Computed values

[r²SCAN] ordered Mg0.5Hg0.5S in R-3m, No. 166: mean electron effective mass = 0.29 electron masses
[HSE06] WAl in P4/nmm, No. 129, at the lattice parameters of WSi: density of states within about 0.2 eV of the Fermi level = 0.309 states/eV per atom, mean Fermi velocity = 6.512 10⁵ m/s